DFT results

Compound  Symmetry  System  Method  Calculated energy gap [eV]  observed
AlN (aluminum nitride)  -  fixed GaN cell  r2SCAN0  5.64  unstrained AlN (adamantine, P63mc): band gap 6.2 eV (300 K)
edgarbaileyite (Hg6Si2O7)  -  -  HSE06@PBE  2.08  -
KBr (potassium bromide)  F-43m, #216  -  WC  4.43  KBr (Fm-3m): band gap 7.4 eV
TaSi  Cmmm, #65  -  rSCAN  0.00  -
HfGeTi2O8  P2  +2.4% biaxial strain in the (001) plane  PBEsol  2.61  -
LaI2 (lanthanum diiodide)  -  2D form, in-plane strain: +0.8%, biaxial  PBEsol  0.00  -
HgBe3S2Se2  Pmm2, #25  (010) in-plane biaxial strain of +2%  r²SCAN  1.80  -
Pb11Si  P1, #1  -  rev-vdW-DF2  0.00  -
Nb4CN3  Pm, #6  -  PBE  0.00  -
ordered Sn0.25Ge0.75Cl2  P-6m2, #187  -  HSE06@PBE  2.73  -
Pt3TeSSe4  -  2D form, uniaxial strain of +0.8% parallel to the shortest primitive vector  GFN1-xTB (tight binding)  0.89  -
Sn3GeO8  I-42m  -  HSE06@PBE  2.27  -